Crystal & System & Functional & Remark & Result \\
\hline
silicon-rich a-SiN:H ([H] = 13 at.%, cell composition Si$_{52}$N$_{56}$H$_{16}$) & reaction Si-H + HF → Si-F + H2 of one molecule with one Si-H bond, attack at Si bearing 1 H and 3 N, leaving H attached to 1 Si, one 1.47 Å bond chosen as representative & r2SCAN on r2SCAN+rVV10 geometries & the same calculation in r2SCAN+rVV10 missed its lab check on reaction energies; the glass is a bond-switching model & reaction energy (relative to the gas-phase molecule and pristine glass, by-product in the gas phase, negative if exothermic) -1.36 eV \\
bare Mo(110) versus dried amorphous SiO2, with strained, exposed Si and 1.4 free OH per nm² & initial uptake of MoO2Cl2 after the inhibitor aniline (100 Pa; a full layer wherever it stays), P$_{prec}$ = 10 Pa & transition-state theory on optB88-vdW//r2SCAN+rVV10 (no better than guessing on published processes) & r2SCAN+rVV10 missed its lab check on sticking probabilities; first steps on ideal surfaces, not a film's selectivity; one patch of a glass that a learned potential made; the limits are for a further step that takes 1 s or no time; the slab has a lower form; this approach missed its lab check on selectivity; uptake on Mo(110) may be too high; uptake on dried SiO2 is rough & lower limit of log10 of the uptake rate on Mo(110) over that on dried SiO2 (250 °C) -5.6; upper limit of log10 of the uptake rate on Mo(110) over that on dried SiO2 (250 °C) 6.0 \\